First-principles data

Formula & Space group & Functional & Result & experimental value \\
\hline
tetragonal LuRu$_{2}$Si$_{2}$ & #139 & PET-OMat, Reuss's bound at 300 K (on a structure that the potential relaxed and DFT didn't) & Reuss bulk modulus at 300 K by a learned potential 154 GPa & - \\
cubic Ba$_{4}$SrRh$_{6}$Sb$_{6}$ & #229 & a learned potential, quasi-harmonic to first order, on a structure that the potential relaxed and DFT didn't & mean linear thermal expansion at 300 K by a learned potential 11.4 10⁻⁶/K; mean linear thermal expansion from 300 to 1000 K by a learned potential 11.7 10⁻⁶/K; mean Grüneisen parameter at 300 K by a learned potential 1.62; thermal pressure coefficient at 300 K by a learned potential 2.65 MPa/K; thermal expansion along a at 300 K by a learned potential 11.4 10⁻⁶/K; thermal expansion along b at 300 K by a learned potential 11.4 10⁻⁶/K & - \\
DyPt3Be2 & P6/mmm, hexagonal & r2SCAN & formation energy -1.06 eV/atom & - \\
tetragonal Zr$_{4}$P$_{4}$S & #87 & r2SCAN, from the optical spectrum & plasma energy of the free electrons 4.18 eV & - \\
triclinic K$_{2}$Hg$_{5}$Se$_{6}$ & #1 & r2SCAN+rVV10 & density-of-states mass of the electrons 0.19 mₑ; electron mass in the lightest direction 0.16 mₑ; electron mass in the heaviest direction 0.25 mₑ; electrons' distance to the next band at their edge 1.18 eV; density-of-states mass of the holes 2.07 mₑ; hole mass in the lightest direction 1.58 mₑ & - \\
Hf3Nb3H & Pmm2 & PBEsol & logarithmic mean energy of the phonons that couple 10.6 meV; London penetration depth without defects 56 nm; coherence length without defects 20 nm; spread of the superconducting gap over the Fermi surface 35 %; product of λ and the phonons' mean square energy 424 meV² & - \\
LiTi3In2 & P2/m & r2SCAN & largest atomic moment 0.93 μB; magnetisation 0.00 T; size of the spin polarisation at Fermi level 0.0 %; lead of parallel spins over the best other order -65 meV per magnetic atom & - \\
Ta3Co2Ru4B6 & P1 & r2SCAN & spin polarisation of the current, negative for the minority spin -24 %; lowest plasma frequency of any direction 1.27 eV; highest plasma frequency of any direction 1.57 eV; resistivity times mean free path 34.2 10⁻¹⁶ Ω m²; resistivity times mean free path, along the best axis 28.5 10⁻¹⁶ Ω m²; resistivity times mean free path, along the worst axis 41.0 10⁻¹⁶ Ω m² & - \\
tetragonal PdPt$_{4}$InSi & #123 & r2SCAN & resistivity at 300 K 9.5 μΩ cm & - \\
NiPtAl2 & Fm-3m & PBEsol & resistivity at 300 K of a square wire 8 nm wide 24.2 μΩ cm & - \\
orthorhombic TeO$_{2}$ & #43 & PBE0 & theoretical band gap 5.23 eV & TeO2 (amorphous): optical gap = 3.44 eV \\
tetragonal Tl$_{2}$AgCuI$_{4}$ & #121 & r2SCAN & density 6.79 g/cm³; energy above competing phases 26 meV/atom; cohesive energy 2.48 eV/atom & - \\
cubic Laves phase LuCo$_{2}$ & #227 & r2SCAN & largest atomic moment 1.50 μB; magnetisation 0.58 T; size of the spin polarisation at Fermi level 69 %; lead of parallel spins over the best other order 63 meV per magnetic atom & - \\
orthorhombic LaPS & #62 & HSE06 & magnetic moment 0.00 μB/atom & - \\
Pb2(NO3)F3 & Cm & HSE06 & theoretical band gap 4.94 eV & - \\
rhombohedral La$_{2}$Al$_{2}$Cl & #166 & r2SCAN+rVV10 & formation energy -1.16 eV/atom & - \\